At the r2SCAN+rVV10 level, W2As3S4 (No. 149) shows a net magnetic moment μ of 0.00 μB/atom.